DFT results

Compound & Space group & System & Theory & Remark & Lowest principal value of the force dipole tensor at defect charge q = 0 (positive when it dilates the crystal) [eV] & Second-largest principal component of the elastic dipole tensor for charge state 0 (positive if the defect expands the lattice) [eV] & Maximum eigenvalue of the elastic dipole tensor P$_{ij}$ for q = 0 (positive = expansive) [eV] \\
\hline
monoclinic HfO2 & P21/c & S on O's site next to Ti on Hf's site, in its lowest form at each charge & HSE & not checked against measurements & 5.8 & 16.4 & 20.1 \\
4H-SiC & - & Si-site vanadium, in its lowest form at each charge & HSE & not checked against measurements & 3.3 & 5.3 & 7.6 \\